Simulation summary

Task: estimate the r²SCAN+U result for NiZr4(PO4)6 (space group Pc).
Answer: average QTAIM charge of Ni 1.39 e, average QTAIM charge of Zr 2.82 e, average QTAIM charge of P 3.91 e and average QTAIM charge of O -1.51 e

Task: estimate the DFT (r2SCAN) result for La3Y4Ag (space group P4/mmm).
Answer: bulk resistivity times mean free path along the axis where the product is largest 117 ×10⁻¹⁶ Ω m²

Q: What does hybrid DFT (HSE06) give for C12H10N2S2Sn (space group P-1)?
A: The calculated energy gap is 2.74 eV.

Task: estimate the DFT (r2SCAN) result for Ba3Ga5 (space group P6_3/mmc).
Answer: mean atomic volume 27.7 Å^3/atom